Calculated properties

Task: estimate the r²SCAN+rVV10 result for h-BN-like bulk AlN (layers kept flat) with 8.33 cat.% Y filling consecutive basal planes one at a time (supercell of Al₄₄Y₄N₄₈, σij = 0 for all components) (remark: not checked against measurements).
Answer: energy relative to the wurtzite phase 224.0 meV per formula unit

Task: estimate the ωB97M-V/SMD//B3LYP-D4 result for OH⁻-mediated Sc–O bond scission in the Sc₂O₃ model cluster Sc(OH)F(H₂O)-OSc(OH)₂(H₂O) in water (reactants plus 3 explicit H2O, etchant conc. 1 M, hydrolysis route) (remark: this method missed its lab check; includes the metal's uptake of water; the metal may hold too few waters; forms with a further bridge, which can be much lower, were left out).
Answer: Gibbs energy of the transition state relative to the separated reactants (Sc-O breaks, 25 °C) -64.2 kJ/mol and Gibbs energy of the product complex relative to the separated reactants (25 °C) -77.7 kJ/mol

Q: What does r²SCAN ΔSCF give for Al on Zn's site next to In on Zn's site in zinc-blende ZnSe (space group F-43m) (charge 0, atom: Se with 2 Zn at 2.42 Å, 1 Al at 2.45 Å and 1 In at 2.83 Å, 2.4 Å from the defect) (remark: such values missed their lab check, which had only other elements)?
A: The core-level Se 3d binding-energy shift (relative to the perfect crystal) is -0.52 eV, the initial-state part of the Se 3d shift (relative to the perfect crystal) is -0.39 eV and the final-state (screening) part of the Se 3d shift (relative to the perfect crystal) is -0.13 eV.

Q: What does HSE06 hybrid DFT give for the (C_N–Mg_Al) defect complex in 2H-aluminum nitride (charge +1, spin 1/2, about C1 symmetry, nucleus: Al with 4 N at 1.87 to 1.99 Å, 3.0 Å from the atom with the most spin) (remark: this charge is never the stable one; the isotropic part lacks core polarization)?
A: The principal ²⁷Al hyperfine value (smallest in size) is 21.7 MHz, the principal ²⁷Al hyperfine value (middle in size) is 22.4 MHz and the principal ²⁷Al hyperfine value (largest in size) is 29.9 MHz.

Task: estimate the r2SCAN meta-GGA result for Y migration by the vacancy mechanism in Al3Sc (space group Pm-3m) (starting from Y on Al's site and a vacancy of Al, whose lowest pair has Y moved to Sc's site).
Answer: Bader charge of Y (in the lowest state) 1.18 e, magnetic moment of Y (in the lowest state) 0.03 μB, relaxation volume (in the lowest state) 18.6 Å³, shortest Y-Al distance (in the lowest state) 2.88 Å and shortest Y-Sc distance (in the lowest state) 2.96 Å

Q: What does r²SCAN+rVV10 give for a rearranged form of fluorinated α-Al2O3(1-102), with terminal F and bridging F, after adsorbing 6.6 HF per nm² (1.22 nm² cell) (remark: a rebuilt layer, which a real surface needn't reach; from a provisional projection)?
A: The mean ICOHP of the intact back bonds to Al before the modification (lifted surface O bonded to 2 H of the added atoms) is -5.44 eV and the mean ICOHP of the intact back bonds to Al after the modification (lifted surface O bonded to 2 H of the added atoms) is -5.13 eV.

Task: estimate the HSE06 (relaxed in HSE06) result for the H2O/2OH defect from one additional water molecule in reduced-density a-InGaZnO₄ (5.53 g/cm³) (at a site beside a void where it rests at charge 0 as two hydroxyls, with O bonded to Zn at 1.96 Å, Zn at 2.00 Å, Zn at 2.02 Å, and O bonded to Zn at 2.00 Å, In at 2.11 Å) (remark: a learned potential made the glass; not checked against measurements, and a related check on crystals missed; one site in one model; includes a lasting rearrangement of the glass).
Answer: energy as two hydroxyls less that as the whole molecule -1.18 eV

Task: estimate the RPBE result for Ar segregated at the Σ5 (310)[001] symmetric tilt grain boundary in fcc Cu (1 solute atom per 0.81 nm²) (remark: the same calculation in r2SCAN missed its lab check).
Answer: segregation energy from a substitutional site in bulk Cu (negative if bound) (most stable site) -1.54 eV

Task: estimate the r²SCAN+rVV10 result for the reaction Zn(CH3)2(g) → ZnCH3* + CH3* (dissociative adsorption; ZnCH3 goes to the As atom and CH3 to the In atom) at two bonded surface atoms (bare In and bare As) on clean InAs(110) (1.57 nm² cell).
Answer: zero-point correction to the activation barrier (from the adsorbed state) 0.02 eV, zero-point correction to the transition-state energy (relative to the separated reactants) 0.03 eV, zero-point correction to the adsorption energy before reaction 0.02 eV and zero-point correction to the reaction energy (from the separated reactants to the product) 0.04 eV

Q: What does LAK on r²SCAN geometries give for an O atom (bonded to 2 Ga and 1 Zn; 2.85 Å from the defect) at interstitial H (charge -1; as H on metal; nearest metals Zn at 1.7 Å, Zn at 1.7 Å, Ga at 2.5 Å, Ga at 3.1 Å and Ga at 3.3 Å) in amorphous Ga-Zn oxide (Ga:Zn = 2:1) (remark: such values missed their lab check; a learned potential made the glass; usually not the lowest form at this charge; includes a lasting rearrangement of the glass)?
A: The quadrupole coupling C_Q of ¹⁷O is 5.49 MHz.

Task: estimate the DD-PBE0 on HSE06 geometries result for Pt on Si's site in 4H-SiC (space group P63mc) (4H polytype, charge +1, spin 1/2, on the hexagonal site of Si, about Cs symmetry, nucleus: Si with 4 C at 1.86 to 1.88 Å, 3.15 Å from the atom with the most spin) (remark: the isotropic part lacks core polarization).
Answer: isotropic ²⁹Si hyperfine coupling a 10.8 MHz and axial ²⁹Si hyperfine coupling b (A∥ = a + 2b) -0.88 MHz

Task: estimate the r2SCAN meta-GGA result for lanthanum oxide (La₂O₃) (space group P3̄m1, #164) (A-type structure, pulled in tension along [21̄1̄0], other stress components fully relaxed) (remark: past the first instability in r2SCAN).
Answer: transverse strain (perpendicular to the load and to [01-10], at 22.5% tensile strain) -3.8 %, transverse strain (perpendicular to the load and to [01-10], at 25% tensile strain) -5.3 % and transverse strain (perpendicular to the load and to [01-10], at 27.5% tensile strain) -11.0 %

Q: What does r2SCAN meta-GGA give for a Zn atom (with a share of the trapped electrons; neighbours O at 2.01, 2.04 and 2.05 Å; nearest metal Ga at 2.46 Å; 1.75 Å from the defect) at an O vacancy holding one H (charge -1; as H on metal; the missing O was bonded to 1 Ga and 3 Zn; nearest metals Ga at 1.6 Å, Zn at 1.7 Å, Zn at 2.1 Å, Zn at 2.2 Å and Zn at 3.0 Å) in amorphous Ga-Zn-O with Ga:Zn = 1:5 (remark: a learned potential made the glass; it may ionize in a larger cell; metals trap two of the electrons, and in HSE06 such forms are almost never as stable as charge +1)?
A: The gain of s electrons in the atom's sphere (relative to the same atom without the defect) is 0.07.

Task: estimate the transition-state theory on HSE06-D3(BJ)//r²SCAN+rVV10 result for the reaction (O)2Sn(NMe2)2* + H2O → (O)2Sn(NMe2)(OH)* + HNMe2 (co-reactant's ligand exchange; following O-H* + Sn(NMe2)4 → O-Sn(NMe2)3* + HNMe2 and then O-H* + O-Sn(NMe2)3* → (O)2Sn(NMe2)2* + HNMe2; the grafted Sn is bonded to two O of the surface) on OH-terminated amorphous SiO₂ (4.1 OH nm⁻²) (in-plane supercell area of 1.45 nm²) (remark: r2SCAN+rVV10 missed its lab check on barriers; one patch of a glass that a learned potential made; the products lie above the transition state).
Answer: log10 of the rate of crossing the barrier in s⁻¹ (from the gas at 1 Torr, per free site, 100 °C) 3.1, log10 of the rate of crossing the barrier in s⁻¹ (from the gas at 1 Torr, per free site, 200 °C) 2.8, log10 of the rate of crossing the barrier in s⁻¹ (from the gas at 1 Torr, per free site, 300 °C) 2.5, log10 of the rate of crossing the barrier in s⁻¹ (from the gas at 1 Torr, per free site, 400 °C) 2.4, log10 of the rate constant of crossing the barrier in s⁻¹ (from the adsorbed state, 100 °C) 6.7 and log10 of the rate constant of crossing the barrier in s⁻¹ (from the adsorbed state, 200 °C) 7.9

Task: estimate the r²SCAN+rVV10 result for Ca-substituted wurtzite ZnS (8.33% cation-site substitution) (fully relaxed Zn₄₄Ca₄S₄₈ supercell, one special quasi-random structure) (remark: not checked against measurements).
Answer: longitudinal sound speed along c at open circuit 5.45 km/s

Q: What does HSE06 hybrid DFT give for an H-decorated N dangling bond with two Si neighbours near the interface of Si₃N₄ on the polar surfaces of GaN (amorphous Si₃N₄ on GaN(0001) (Ga face), interface no. 1, 2.7 Å from the interface into the Si₃N₄) (remark: one site in one model; a lower structure may be missing; not checked against measurements)?
A: The passivation reaction energy (negative if exothermic) exchanging atoms with H2 molecules (Fermi level at mid-gap of GaN) is -2.17 eV.

Task: estimate the RPBE result for Ar at the coincidence-site-lattice interface Cu(111)/bcc Ta(110) (A = 0.78 nm² per solute, coincidence lattice of 14:10 surface meshes, azimuthal rotation 10.2°, Ta strained by 3.1% and -2.7%) (remark: not checked against measurements; an idealized interface, with no sites tried inside the Ta).
Answer: segregation energy from a substitutional site in bulk Cu (negative if bound) (most stable site) -0.71 eV

Q: What does rev-vdW-DF2 give for S in place of one Mo atom 4.6 Å below the Si-terminated hexagonal MoSi2(10-11) surface (S relaxes off the site)?
A: The height of S above the clean surface's top atoms is -3.71 Å, the displacement of S from the lattice site is 0.92 Å, the distance from S to the nearest Si is 2.28 Å, the distance from S to the nearest Mo is 2.54 Å, the Bader charge of S is -1.27 e and the largest displacement of a host atom is 0.44 Å.

Task: estimate the PBE0-D3(BJ)/SMD//B3LYP-D4 result for the aqueous-phase reaction between CH₃C(O)OOH and SiF₃(SbH₂) forming CH₃COOH and SiF₃(OSbH₂) (solutes in molecular (undissociated) form, 1 M in pure water, implicit solvation only) (remark: checked against only a few measurements).
Answer: Gibbs energy of reaction at 25 °C -413.7 kJ/mol

Q: What does transition-state theory on rev-vdW-DF2//r²SCAN+rVV10 give for the etch step CH3Cl(g) → CH3 (on 3 Ni) + Cl (on 3 Ni) (CH3Cl breaking its C-Cl bond) on bare Ni(111) surface (surface area of 0.83 nm² per cell) (remark: not checked against measurements)?
A: The log10 of the rate of crossing the barrier in s⁻¹ (from the gas at 1 Torr, per free site, 25 °C) is 2.4, the log10 of the rate of crossing the barrier in s⁻¹ (from the gas at 1 Torr, per free site, 250 °C) is 2.7, the log10 of the rate of crossing the barrier in s⁻¹ (from the gas at 1 Torr, per free site, 600 °C) is 3.1, the log10 of the rate constant of crossing the barrier in s⁻¹ (from the adsorbed state, 25 °C) is 5.6, the log10 of the rate constant of crossing the barrier in s⁻¹ (from the adsorbed state, 250 °C) is 8.8 and the log10 of the rate constant of crossing the barrier in s⁻¹ (from the adsorbed state, 600 °C) is 10.7.

Task: estimate the r2SCAN meta-GGA result for an O atom (bonded to 1 Ga and 2 Zn; to 1 Ga and 3 Zn without the defect; 3.84 Å from the defect) at interstitial H (charge +1; as a hydroxyl; nearest metals Ga at 2.4 Å, Zn at 2.5 Å, Zn at 2.5 Å, Zn at 2.7 Å and Zn at 2.7 Å) in amorphous Ga-Zn oxide (Ga:Zn = 1:2) (remark: such values missed their lab check; a learned potential made the glass; includes a lasting rearrangement of the glass).
Answer: quadrupole coupling C_Q of ¹⁷O 3.55 MHz and field-gradient asymmetry η 0.66

Q: What does r2SCAN meta-GGA give for an O atom (bonded to 3 Ga; 3.49 Å from the defect) at an O vacancy (charge +2; the missing O was bonded to 2 Ga; nearest metals Ga at 1.9 Å, Ga at 2.7 Å, Ga at 2.8 Å, In at 2.8 Å and Ga at 3.1 Å) in amorphous In-Ga oxide (In:Ga = 1:2) (remark: such values missed their lab check; a learned potential made the glass)?
A: The quadrupole coupling C_Q of ¹⁷O is 3.91 MHz and the field-gradient asymmetry η is 0.39.

Q: What does HSE06 on r²SCAN geometries give for an O atom (bonded to 2 In and 1 Ga; 2.36 Å from the defect) at an O vacancy (charge +2; the missing O was bonded to 3 In and 1 Ga; nearest metals In at 2.1 Å, Ga at 2.4 Å, In at 2.5 Å, In at 2.7 Å and Ga at 3.3 Å) in amorphous In-Ga oxide (In:Ga = 3:1) (remark: such values missed their lab check; a learned potential made the glass)?
A: The quadrupole coupling C_Q of ¹⁷O is 5.39 MHz.

Q: What does rev-vdW-DF2 give for RhCl on Al/Rh-terminated RhAl(110) with 7.9 preadsorbed CH per nm² (in-plane cell area 1.01 nm²) (remark: the surface itself rearranges; the search may have missed a lower arrangement of the layer)?
A: The shortest bond from adsorbate Rh to surface Al is 2.38 Å, the shortest bond from adsorbate Rh to surface Rh is 2.70 Å, the shortest bond from adsorbate Cl to surface Al is 2.32 Å and the Rh-Cl bond length within the adsorbate is 2.43 Å.

Task: estimate the r²SCAN+rVV10 result for an individual Co adatom on Ag(111) at +3% (tensile) in-plane biaxial strain.
Answer: distance to the nearest Ag atom (at the easiest hop's saddle) 2.50 Å, height above the clean surface's outermost atom (at the easiest hop's saddle) 1.78 Å, Bader charge (at the easiest hop's saddle) 0.19 e and magnitude of its Hirshfeld spin moment (at the easiest hop's saddle) 2.17 μB

Q: What does binary-encounter-Bethe (BEB) theory on G0W0 levels//ωB97X-D3(BJ) give for gaseous GeHF2Cl (name: chlorodifluorogermane) (remark: not checked against measurements)?
A: The electron energy at the peak of the ionization cross section is 88 eV.

Task: estimate the r²SCAN+rVV10//rev-vdW-DF2 result for the reaction Ti(CH3CH(CH3)O)* → Ti(CH3C(CH3)O)* + H* on Si/Ti-terminated Ti5Si3(0001) (remark: the same calculation in rev-vdW-DF2 missed its lab check; run without spin, with rev-vdW-DF2's change with spin added; the program warned about an electronic state).
Answer: activation barrier from the adsorbed reactant 0.41 eV

Task: estimate the transition-state theory on rev-vdW-DF2//r²SCAN+rVV10 result for the reaction H2S(g) → SH* + H* (dissociative adsorption; SH goes to the Ga atom and H to the Sb atom) at two bonded surface atoms (bare Ga and bare Sb) on clean (110)-oriented GaSb surface (A = 1.58 nm² per surface cell) (remark: r2SCAN+rVV10 missed its lab check on barriers).
Answer: log10 of the rate of crossing the barrier in s⁻¹ (from the gas at 1 Torr, per free site, 400 °C) -0.5, log10 of the rate of crossing the barrier in s⁻¹ (from the gas at 1 Torr, per free site, 550 °C) 0.1, log10 of the rate of crossing the barrier in s⁻¹ (from the gas at 1 Torr, per free site, 700 °C) 0.5, log10 of the rate constant of crossing the barrier in s⁻¹ (from the adsorbed state, 400 °C) 5.6, log10 of the rate constant of crossing the barrier in s⁻¹ (from the adsorbed state, 550 °C) 7.0 and log10 of the rate constant of crossing the barrier in s⁻¹ (from the adsorbed state, 700 °C) 7.9

Q: What does LC-ωPBE-D3(BJ)/SMD//B3LYP-D4 give for H₂SO₅-induced Si–C bond oxidation in aqueous medium for a cluster mimicking low-k SiOC:H (Si(OH)₂F-CH₃) (3 more explicit waters, c(etchant) = 1 mol/L, etchant preassembled, oxidation in multiple steps) (remark: this method missed its lab check; the change with temperature is unreliable)?
A: The log10 of the Eyring rate per bond in s⁻¹ (80 °C, 1 mol/L of preassociated etchant) is -13.5 and the log10 of the Eyring rate per bond in s⁻¹ (130 °C, 1 mol/L of preassociated etchant) is -11.4.

Task: estimate the r2SCAN meta-GGA result for Reᵢ diffusion in Ta₄N₃ (space group I4/mmm, #139) (ordered-vacancy NaCl-type structure).
Answer: Bader charge of Re (in the lowest state) -0.67 e, magnetic moment of Re (in the lowest state) 0 μB, relaxation volume (in the lowest state) 19.0 Å³, shortest Re-N distance (in the lowest state) 2.33 Å and shortest Re-Ta distance (in the lowest state) 2.38 Å

Q: What does optB88-vdW//rev-vdW-DF2 give for splitting of Zn(C₂H₅)₂* into co-products Zn(C₂H₅)* and C₂H₅* on the (0001) face of cobalt (remark: the same calculation in rev-vdW-DF2 missed its lab check; it probably has a faster way to split; no saddle, as the path falls straight to the products; a reactant or product has no intact minimum)?
A: The energy of the proposed path's top relative to the gas-phase reactant is -0.80 eV.

Q: What does rev-vdW-DF2 give for the in-layer Nb interstitial defect in free-standing ML 2H-WSe₂ (remark: the same atoms are lower as another defect; such values missed their lab check)?
A: The transition level above valence band (+1/0) is 0.83 eV, the transition level below conduction band (+1/0) is 0.77 eV, the transition level relative to the vacuum level (+1/0) is -4.48 eV, the transition level above valence band (0/-1) is 1.37 eV, the transition level below conduction band (0/-1) is 0.23 eV and the transition level relative to the vacuum level (0/-1) is -3.95 eV.